{"formula": "triclinic Na₂LiInBr₂Cl₄", "sg": "P1", "case": "-0.8% uniaxial deformation along [100]", "xc": "DFT (PBEsol)", "remark": "without LO-TO splitting", "highest zone-center phonon frequency [cm⁻¹]": 275}
{"formula": "rhombohedral barium carbonate", "sg": "R3m", "case": "(0001) in-plane biaxial strain of -0.5%", "xc": "hybrid DFT (HSE06)", "calculated band gap [eV]": 6.29}
{"formula": "cubic Fe-In compound Fe₃In", "sg": "Pm-3m", "xc": "DFT (r2SCAN)", "lowest optical phonon at the zone centre (negative if imaginary) [cm⁻¹]": 153.1}
{"formula": "trigonal VTi₂SiC₄", "sg": "P3m1", "xc": "DFT (r2SCAN)", "remark": "without LO-TO splitting", "highest zone-center phonon frequency [cm⁻¹]": 788}
{"formula": "monoclinic Al₂B₄AsP₃Sb₂", "sg": "Cm", "xc": "DFT (PBEsol)", "formation energy [eV per atom]": 0.02}
{"formula": "cubic K-Sr-Mg compound KSrMg₄", "sg": "F-43m", "xc": "DFT (r2SCAN)", "remark": "doubtful", "density of states within about 0.2 eV of the Fermi level [states/eV per atom]": 0.720}
{"formula": "HgTl2PbCl4", "sg": "C2/m", "case": "-3% biaxial strain in the (100) plane", "xc": "QSGW", "calculated band gap [eV]": 3.52}
{"formula": "orthorhombic Ca₄SeSF₄", "sg": "Cmmm", "xc": "DFT (PBEsol)", "formation energy [eV per atom]": -3.14}
{"formula": "tetragonal lithium barium scandium phosphide LiBaScP₂", "sg": "I-4m2", "xc": "DFT (PBEsol)", "remark": "doubtful", "mean electronic relative permittivity": 10.42, "long-wavelength refractive index (mean over directions)": 3.228}
{"formula": "Y3Au2Ga", "sg": "P4/mmm", "case": "+1.5% uniaxial strain along [100]", "xc": "DFT (r2SCAN)", "lowest optical phonon at the zone centre (negative if imaginary) [cm⁻¹]": 44.13}
{"formula": "orthorhombic V-W-Os compound V₄WOs", "sg": "Cmmm", "xc": "DFT (PBEsol)", "lowest optical phonon at the zone centre (negative if imaginary) [cm⁻¹]": 160.4}
{"formula": "cubic tetrafluorosilane", "sg": "I-43m", "xc": "r2SCAN+D3(BJ)", "remark": "without LO-TO splitting", "highest zone-center phonon frequency [cm⁻¹]": 980}
{"formula": "cubic radium hafnium oxide RaHfO₃", "sg": "Pm-3m", "xc": "PET-MAD-S 1.6 (machine-learned potential)", "longitudinal speed of sound in a polycrystal [km/s]": 5.094, "transverse speed of sound in a polycrystal [km/s]": 2.873, "elastic Debye temperature [K]": 383.2}
{"formula": "Mg3PtCu2", "sg": "P4/mmm", "xc": "hybrid DFT (HSE06)", "volume [Å³ per atom]": 15.7}
{"formula": "orthorhombic ordered In₀.₇₅Ga₀.₂₅S", "sg": "Cmcm", "xc": "DFT (PBEsol)", "bulk modulus [GPa]": 23}
{"formula": "cubic Ag₃SO₄F", "sg": "P-43m", "case": "-1% uniaxial deformation along [110]", "xc": "DFT (LDA)", "calculated band gap [eV]": 0.39}
{"formula": "orthorhombic strontium nickel germanide SrNiGe₃", "sg": "Fmm2", "xc": "MACE-MPA-0 (machine-learned potential)", "volume [Å³ per atom]": 19.7}
{"formula": "LuCuO2", "sg": "P63/mmc", "xc": "DD-RSH-CAM", "calculated smallest direct gap [eV]": 5.193}
{"formula": "monoclinic InGa₃NAs₃", "sg": "Pm", "case": "(010) in-plane biaxial strain of +1%", "xc": "DFT (r2SCAN)", "volume [Å³ per atom]": 20.9}
{"formula": "hexagonal francium scandium oxide FrScO₂", "sg": "P6₃/mmc", "xc": "r2SCAN+D3(BJ)-ATM", "lowest optical phonon at the zone centre (negative if imaginary) [cm⁻¹]": 35.82, "mean electronic relative permittivity": 4.473, "long-wavelength refractive index (mean over directions)": 2.115, "birefringence (extraordinary less ordinary index)": -0.132}
{"formula": "trigonal Sr-La-Ir compound SrLaIr", "sg": "P3m1", "xc": "PET-MAD-S 1.6 (machine-learned potential)", "shear modulus (Hill average) [GPa]": 10.76, "Young's modulus (Hill average) [GPa]": 28.56, "elastic constant C11 [GPa]": 52.14, "elastic constant C12 [GPa]": 26.65, "elastic constant C13 [GPa]": 14.37, "elastic constant C33 [GPa]": 39.11}
{"formula": "AgScSnO4", "sg": "I-4", "xc": "DFT (PBEsol)", "volume [Å³ per atom]": 17.5}
{"formula": "C2BiO3", "sg": "C2/m", "xc": "rVV10", "remark": "doubtful: two programs disagree under rVV10", "lowest optical phonon at the zone centre (negative if imaginary) [cm⁻¹]": 52.68}
{"formula": "orthorhombic lanthanum iron rhodium silicide LaFeRhSi₂", "sg": "F222", "xc": "hybrid DFT (HSE06)", "volume [Å³ per atom]": 16.8}
{"formula": "tetragonal yttrium lutetium iron oxide Y₂LuFeO", "sg": "P4/mmm", "case": "external pressure of 15 GPa", "xc": "PBEsol+SOC", "net magnetic moment [μB per atom]": 0.35}
{"formula": "chalcopyrite zinc tin nitride", "sg": "I-42d", "case": "external pressure of 2.5 GPa", "xc": "hybrid DFT (HSE06)", "lattice constant a [Å]": 4.721, "lattice constant c [Å]": 9.517, "density [g/cm³]": 6.641, "mean distance to the nearest neighbour [Å]": 2.049, "shortest distance from Sn to its first shell of neighbours [Å]": 2.051, "longest distance from Sn to its first shell of neighbours [Å]": 2.051}
{"formula": "zinc-blende indium monobismuthide", "xc": "DFT (r2SCAN)", "density of states within about 0.4 eV of the Fermi level [states/eV per atom]": 0.097, "shear modulus (Hill average) [GPa]": 16.52, "Young's modulus (Hill average) [GPa]": 43.01, "elastic constant C11 [GPa]": 50.76, "elastic constant C12 [GPa]": 28.95, "elastic constant C44 [GPa]": 21.82}
{"formula": "rhombohedral yttrium gallium aluminum nitride Y₂Ga₂AlN₅", "sg": "R3m", "xc": "PET-OMat-S (machine-learned potential)", "volume [Å³ per atom]": 14.1}
{"formula": "Cu3AsSeS3", "sg": "R3m", "xc": "DFT (LDA)", "volume [Å³ per atom]": 18.3}
{"formula": "trigonal B₃AlP₂Sb₂", "sg": "P3m1", "xc": "DFT (r2SCAN)", "remark": "doubtful: the gap is so narrow that the bands may be inverted", "mean electron effective mass [electron masses]": 0.33}
{"formula": "orthorhombic yttrium palladium germanide Y₂PdGe", "sg": "Amm2", "xc": "hybrid DFT (HSE06)", "remark": "without LO-TO splitting", "highest zone-center phonon frequency [cm⁻¹]": 193}
{"formula": "monoclinic Al₂Ga₃P₃Se₃", "sg": "Pm", "xc": "DFT (LDA)", "formation energy [eV per atom]": -0.56}